Computed values

crystal & space group & system & theory & remark & result \\
\hline
Hf3TiS4Se4 & Cm & sheet, 2 layers & r2SCAN+rVV10 & - & ionization energy 6.02 eV \\
HfFeGe & I4/mmm & (001) surface, 13.1 Å film & DFT (PBEsol) & - & E_surf 1.55 J/m² \\
(0 1 0) LiAg3Ru2O6 surface & C2/m, monoclinic & 4.4 Å slab & BEEF-vdW & doubtful & E_vac − EF 5.68 eV \\
Heusler HfPd2Al & Fm-3m & - & DFT (PBEsol) & - & near-Fermi-level density of states (DOS, window half-width ≈ 0.2 eV) 0.588 states/eV per atom; average Fermi velocity 4.752 10⁵ m/s \\
TiMoCu & P4/nmm & neutral Mo-on-Cu antisite, 24-atom cell, from the pure elements & vdW-DF3-opt1 & doubtful: it includes the strain energy of another functional's geometry & formation energy E_f 1.00 eV \\
BaAgVTe3 & P21/m & (010) surface, 8.5 Å film & HISS & doubtful: it includes the strain energy of another functional's geometry & E_surf 0.47 J/m² \\
(1 1 0) MgScRhZn surface & F-43m, cubic & 11.3 Å slab & r2SCAN meta-GGA & - & near-Fermi-level density of states (DOS, window half-width ≈ 0.2 eV) 0.664 states/eV per atom \\
Nb3TeSe & Fmm2, orthorhombic & - & r2SCAN+D3(BJ) & - & E_mix (ref. Nb3Te2 and Nb3Se2, both I4/mmm) 4.614 meV per atom \\